We ran HSE06 with spin-orbit coupling where it matters, at 300 K on ordered BeSe₀.₇₅S₀.₂₅ (space group Pmn2₁, no. 31) (carriers: holes) and found that its HSE06 density-of-states hole mass mdh is 0.61 mₑ. When InO(NO₃) (space group Pcca, no. 54) is calculated with HSE06, the computed smallest direct band-gap energy Eg,dir is 3.39 eV and the computed electronic band gap Eg with SOC included is 3.39 eV. When Sr₃TeSe₂(01-12) (space group P-3m1, no. 164) is calculated with r2SCAN+rVV10, the ionization potential is 4.5 eV. We ran r2SCAN+U on Ge₂V₂O₇ (space group C2/c, no. 15) and found that its volume per atom is 13 Å^3/atom. We ran HSE06 on PdAlGe₂Ir₂Te₃ (space group P2₁/c, no. 14) and found that its computed smallest direct band-gap energy Eg,dir is 0.23 eV. When Y₃CoRuAu₄Si₆ (space group I-4m2, no. 119) is calculated with r2SCAN, the volume per atom is 17 Å^3/atom. We ran r2SCAN on Li2MgFe2Ti5N10 (space group Cm) and found that its theoretical density is 4.65 g/cm³, its E_compound − E_competing phases is 80 meV per atom, its cohesive energy is 5.51 eV atom⁻¹ and its DOS at the Fermi level is 0.04 per eV per atom. We ran the study of a defect (r2SCAN+rVV10, along one configuration coordinate) on the point defect Sb_Te in Mg₂ZnTe₃ (space group Cc, no. 9) and found that its Huang-Rhys factor of the defect is 13.4 and its RT width of the acceptor PL band is 0.33 eV. We ran r2SCAN+rVV10 on NaBeSb (space group P63/mmc) and found that its computed band gap is 1.2 eV. We ran r2SCAN on Ru₃Ta₇O₂₀ (space group Cmmm, no. 65) and found that its theoretical density is 9.08 g/cm³, its E_compound − E_competing phases is 124 meV per atom, its cohesive energy is 6.93 eV atom⁻¹ and its DOS at the Fermi level is 0.08 per eV per atom. We ran r2SCAN on Ti₉O₁₇ (space group C2/m, no. 12) and found that its rigidity modulus is 70 GPa and its Young's modulus is 185 GPa. When Ti₉Nb₉Zn₁₇Ga₃₇(211) (space group Immm, no. 71) is calculated with r2SCAN, the surface energy is 1.3 J/m2. We ran r2SCAN on Cd₂₃PtSe₂₄(021) (space group C2/m, no. 12) and found that its surface energy is 0.4 J/m2. When SrPdSnSe₂S₂ (space group P4/nbm, no. 125) is calculated with r2SCAN, the theoretical density is 4.75 g/cm³, the E_compound − E_competing phases is 26 meV per atom and the cohesive energy is 3.87 eV atom⁻¹. When BTON (space group Cmcm, no. 63) is calculated with r2SCAN+rVV10, the theoretical density is 8.20 g/cm³, the E_compound − E_competing phases is 111 meV per atom and the cohesive energy is 6.84 eV atom⁻¹. We ran r2SCAN+U on Mg9V2O12 (space group C2/m) and found that its rigidity modulus is 122 GPa and its Young's modulus is 293 GPa. When Ca₅Ga₂HI (space group I4/mcm, no. 140) is calculated with PBEsol, the volume per atom is 26 Å^3/atom. When Cu₄Mg₃TeO₈ (space group C2/m, no. 12) is calculated with HSE06, the volume per atom is 12 Å^3/atom. When Hf₂N₂Po (space group I4/mmm, no. 139) is calculated with r2SCAN (remark: with spin-orbit coupling), the E_compound − E_competing phases is 126 meV per atom. When Na₃Pd₁₃Si₂ (space group P4/mmm, no. 123) is calculated with r2SCAN (remark: the magnetic order is undecided), the total magnetic moment per atom is 0.1 μB/atom. We ran r2SCAN on the (210) surface of Nb6PdAu (space group Pm-3) and found that its WF is 4.1 eV. When LiPb3SiSe4Br3 (space group P63) is calculated with HSE06, the total magnetic moment per atom is 0.0 μB/atom. We ran G0W0 with spin-orbit coupling on Ba₅In₃HfTa₃O₁₈ (space group P-1, no. 2) and found that its computed band gap is 4.6 eV. We ran r2SCAN on TaNbV₂₅N₂₇ (space group P-6m2, no. 187) and found that its total magnetic moment per atom is 0.0 μB/atom. We ran r2SCAN on the point defect V_O (q = 0) in GaPaO₄ (space group P2/c, no. 13) and found that its vacancy-induced change in total magnetic moment is 0.00 μ_B. We ran r2SCAN+rVV10 on GaTi₂VO₈ (space group P2/c, no. 13) and found that its bulk modulus B0 is 216 GPa. We ran HSE06 with spin-orbit coupling where it matters, over all directions on Ga(OH)2F (space group P-1) (carriers: electrons) and found that its average electron effective mass is 0.43 mₑ. When Pt₅Ga₂Si₈ (space group I4/m, no. 87) is calculated with r2SCAN, the theoretical density is 9.20 g/cm³, the E_compound − E_competing phases is -5 meV per atom, the cohesive energy is 5.28 eV atom⁻¹ and the DOS at the Fermi level is 0.18 per eV per atom. We ran HSE06 on Bi2VO5 (space group I4mm) and found that its computed smallest direct band-gap energy Eg,dir is 3.06 eV. When MgNi2Ge (space group Pnma) is calculated with r2SCAN, the volume per atom is 14 Å^3/atom. When WSi2P4 (space group R3m) is calculated with r2SCAN, the bulk modulus B0 is 41 GPa. We ran r2SCAN on Th₂Co₃Ga (space group P6₃/mmc, no. 194) and found that its E_form is -0.2 eV atom⁻¹.